Computed values

Mg6AuGa, (100) film, about 7 Å thick ({110} on the underlying tetragonal axes), with Al for the outermost Mg by HSE → E_vac − EF 4.31 eV
Y2NiAl4Si2 [I4/mmm], (001) surface, 9.5 Å film by HSE → E_vac − EF 2.62 eV
IrRh3 [I4/mmm, No. 139], (100) face, slab thickness = 9.5 Å by r²SCAN → E_vac − EF 5.24 eV
YSc4Hf [Amm2, No. 38], (010) face, slab thickness = 9.8 Å by HSE → E_vac − EF 3.18 eV